DFT results

hexagonal cuprous cyanide (CuCN) (space group P6mm) (+2.4% equibiaxial strain in (11-20)) was studied in SCAN+rVV10, where its hole eff. mass (directional harmonic avg.) equals 2.136 mₑ, its E(ε) − E(0) equals 17.44 meV/atom and its mean in-plane stress σ∥ (positive = tensile) equals 7.951 GPa.
Within PBEsol, cubic LiCu3ZrTe4 (space group P-43m) (+1.2% shear, axes [001] and [110]) is found to have a calculated minimum direct band gap of 1.698 eV.